| formula | symmetry | system | method | remark | result |
|---|---|---|---|---|---|
| RuCo4Ni(110) surface | Amm2 | 6.4 Å thick layer | GGA-PBEsol | - | WF 4.74 eV |
| BaSr2CrF8 | P-1 | neutral Ba-on-Sr antisite, 36-atom cell | GGA-PBEsol | - | net μ_spin per cell 12 Bohr magnetons; maximum local spin moment 3.175 Bohr magnetons |
| SrTiSb2(11-20) surface | R-3m | 4.1 Å thick layer | r²SCAN | - | ionisation energy 4.29 eV |
| LuOBr | R-3m | two-dimensional crystal, number of layers: 2 | HSE06+D3 | - | ionisation energy 7.98 eV |
| TaNbC2 | P-6m2 | substitutional Cr impurity at the Nb site (Cr_Nb), site fraction 1/8 | r²SCAN | doubtful | net μ_spin per cell 2.479 Bohr magnetons |
| Mn2Sb2O7 | Fd-3m | - | LDA | not the ground state | density of states N(E) averaged over approximately EF ± 0.4 eV 0.169 states/eV per atom; spin polarisation in the vicinity of the Fermi level 87.91 %; maximum local spin moment 4.820 Bohr magnetons |
| Ba3Sc2NbO9 | P-3m1 | neutral Sc vacancy, 30-atom cell, from the pure elements | r2SCAN+SOC | - | defect formation enthalpy ΔHf 15.59 eV |
| MnFe3PtPd | - | (110)-oriented film, approximately 8 Å thick, indexed in the unit cell of the ordered structure | HSE | doubtful | WF 4.72 eV |
| MgSeO4 | Pnma | substitutional Ba impurity at the Mg site (Ba_Mg), site fraction 1/8 | GGA-PBEsol | doubtful: the cell isn't fully relaxed | calculated largest Eg near the Fermi energy 3.329 eV; calculated E_gap (HOMO-LUMO) 3.329 eV |
| LaAuS2 | Pbcm | substitutional Y impurity at the La site (Y_La), site fraction 1/8 | GW (G0W0 from PBE) | - | calculated largest Eg near the Fermi energy 1.951 eV; calculated E_gap (HOMO-LUMO) 1.951 eV |
| VCoAs(001) surface | Pnma | 6.8 Å thick layer | LDA | - | density of states N(E) averaged over approximately EF ± 0.2 eV 1.021 states/eV per atom; spin polarisation in the vicinity of the Fermi level -4.98 %; maximum local spin moment 1.175 Bohr magnetons |
| Ge9C(010) surface | Cm | 5.8 Å thick layer | GGA-PBEsol | - | density of states N(E) averaged over approximately EF ± 0.2 eV 0.315 states/eV per atom |